Calculated properties

When Ga3AlN2As2 (space group Cm) is calculated with PET-OMat-S (machine-learned potential), the volume per atom is 17 Å³/atom.
We ran TPSS on SnSi7 (space group P-4m2) (+0.5% biaxial strain in the (001) plane) and found that its volume per atom is 22 Å³/atom.